Simulation summary

Compound	Space group	System	Method	Remark	Isotropic ¹⁷⁷Hf hyperfine coupling a [MHz]	Axial ¹⁷⁷Hf hyperfine coupling b (A∥ = a + 2b) [MHz]
monoclinic hafnium oxide	P2_1/c, no. 14	Al_Hf-Nb_Hf complex, charge +1, spin 1/2, about C1 symmetry, nucleus: Hf with 7 O at 2.03 to 2.28 Å, 2.28 Å from the atom with the most spin	hybrid DFT (HSE06)	a lower, rearranged state exists; the isotropic part lacks core polarization	-14.7	-0.76